Computed values

isolated neutral Ti–Ba diatomic system, lowest-energy electronic solution found, vs. two non-interacting atoms by scalar-relativistic r2SCAN (remark: not checked against measurements) -> pair potential V(r) at r = 0.3 Å 7776.4 eV, pair potential V(r) at r = 0.35 Å 5258.9 eV, pair potential V(r) at r = 0.4 Å 3711.8 eV, pair potential V(r) at r = 0.45 Å 2699.5 eV, pair potential V(r) at r = 0.5 Å 1971.4 eV, pair potential V(r) at r = 0.6 Å 1077.4 eV